Formula	System	Theory	Smallest bond length between O of the adsorbate and Rh of the surface [Å]	d_C–H of the adsorbed species [Å]	Adsorbate C–C bond length [Å]	d_C–O of the adsorbed species [Å]
CH3CH2O adsorbed on the Rh(111) surface with 1.9 preadsorbed EtCp ligands per nm²	A = 1.57 nm²	rev-vdW-DF2	2.14	1.10	1.52	1.43